Computed values

Cd<sub>3</sub>S<sub>2</sub>Te<sub>2</sub>Zn in Pmm2, neutral cadmium vacancy defect (Vac<sub>Cd</sub>) (next to 4 Te), cell size N<sub>atoms</sub> = 32 by TASK (remark: doubtful: the moment doesn't fit the electron count, so bands are partly filled on this k-mesh) -> calculated width of the largest electronic gap close to E<sub>F</sub> 1.726 eV, calculated electronic gap between occupied and empty levels 0.000 eV